First-principles data

According to r2SCAN meta-GGA, cubic GdPd3 (space group Pm-3m, #221) has an incompressibility of 135 GPa. According to r2SCAN meta-GGA, hexagonal GdAuIn (space group P-62m, #189) has an incompressibility of 90 GPa.